beta-gallium oxide (C2/m), Cl_{O}–N_{O} pair, charge +1, spin 1/2, on the O site with 3 Ga at a mean 1.91 Å and the O site with 3 Ga at a mean 1.87 Å, about C1 symmetry, nucleus: O with 3 Ga at 1.84 to 1.97 Å, 2.67 Å from the atom with the most spin
functional: r2SCAN on HSE06 geometries
electric quadrupole interaction constant eQV_zz/h of O-17: 5.14 MHz
spin-up minus spin-down electron count in the atom's Voronoi cell: 0.064 electrons

I adsorbed on clean Si(111)-2×2 (adatom and rest-atom structure), 10.4 atoms/nm², removal of one surface atom as SiI4(g), lateral cell area of 1.53 nm²
functional: HSE06//r2SCAN+rVV10
remark: not checked against measurements; a rebuilt layer, which a real surface needn't reach; an upper bound
lowest-energy removal cost among the sites examined, any ligands taken off the surface: -0.25 eV